Q: What does r²SCAN give for SrTiO3 [R3m, rhombohedral]?
A: The formation energy is -3.45 eV per atom.
When SrTiO3 (Pm-3m) is measured, the formation enthalpy is -398.9 kcal/mol.

Q: What does r2SCAN+rVV10 give for MgMnBr6 [R-3, rhombohedral]?
A: The largest principal effective mass of holes is 2.93 m_e, the VB1–VB2 splitting at the VBM is 0.20 eV, the minimum interband spacing to the next-higher band over near-edge electron states is 0.11 eV and the smallest energy separation to the next band among states near the valence band maximum is 0.10 eV.

Task: estimate the r²SCAN result for Zr4CdC3 [R-3m].
Answer: cell volume per atom 15.7 Å³/atom

Q: What does r²SCAN give for GeH [P63/mmc, hexagonal]?
A: The electron DOS mass is 0.18 m_e, the electron effective mass in the lightest direction is 0.06 m_e, the heaviest principal electron mass is 1.73 m_e, the CB to CB+1 separation ΔE at the CBM k-point is 0.20 eV, the valence-band DOS effective mass is 2.09 m_e and the mh* along the lightest direction is 0.29 m_e.